optB86b-vdW on r2SCAN geometries gives Hf impurity in titanium diboride [P6/mmm, #191] (Δμ_i ≤ 0 and vacancy E_f ≥ 0 as the only bounds on the rich limits, no limits from other compounds) (remark: the same calculation in r2SCAN missed its lab check; may not be converged with the cell's size; this route is in doubt) a Q (V_Ti mechanism, equilibrium, Ti-rich, from the most stable site) of 11.72 eV and a Q (V_Ti mechanism, equilibrium, B-rich, from the most stable site) of 8.43 eV. PBEsol on r2SCAN geometries gives dissolved Li in RuTi [Pm-3m] (rich limits set by the pure elements or spontaneous vacancies, ignoring other compounds) (remark: the same calculation in r2SCAN missed its lab check; may not be converged with the cell's size; this route is in doubt) a Q (V_Ti mechanism, equilibrium, Ru-rich, from the most stable site) of 5.37 eV and a Q (V_Ti mechanism, equilibrium, Ti-rich, from the most stable site) of 8.04 eV. RPBE on r2SCAN geometries predicts that Be impurity in titanium nitride [Fm-3m, #225] (Δμ_i ≤ 0 and vacancy E_f ≥ 0 as the only bounds on the rich limits, no limits from other compounds) (remark: the same calculation in r2SCAN missed its lab check) has a Q (V_Ti mechanism, equilibrium, Ti-rich, from the most stable site) of 4.41 eV, a Q (V_N mechanism, equilibrium, Ti-rich, from the most stable site) of 2.78 eV, a Q (V_Ti mechanism, equilibrium, N-rich, from the most stable site) of 2.65 eV and a Q (V_N mechanism, equilibrium, N-rich, from the most stable site) of 8.07 eV. optB86b-vdW on r2SCAN geometries predicts that dissolved K in Ti2N [P42/mnm] (rich limits set by the pure elements or spontaneous vacancies, ignoring other compounds) (remark: the same calculation in r2SCAN missed its lab check; this route is in doubt) has a Q (V_Ti mechanism, equilibrium, Ti-rich, from the most stable site) of 5.41 eV and a Q (V_Ti mechanism, equilibrium, N-rich, from the most stable site) of 3.24 eV. r2SCAN gives Ta impurity in titanium monosilicide [Pnma, #62] (Δμ_i ≤ 0 and vacancy E_f ≥ 0 as the only bounds on the rich limits, no limits from other compounds) (remark: this method missed its lab check) a Q (V_Ti mechanism, equilibrium, Ti-rich, from the most stable site) of 7.39 eV and a Q (V_Ti mechanism, equilibrium, Si-rich, from the most stable site) of 5.78 eV. RPBE on r2SCAN geometries gives Fe impurity in pentatitanium trisilicide [P6_3/mcm, #193] (Δμ_i ≤ 0 and vacancy E_f ≥ 0 as the only bounds on the rich limits, no limits from other compounds) (remark: the same calculation in r2SCAN missed its lab check; this route is in doubt) a Q (V_Ti mechanism, equilibrium, Ti-rich, from the most stable site) of 5.69 eV and a Q (V_Ti mechanism, equilibrium, Si-rich, from the most stable site) of 3.97 eV.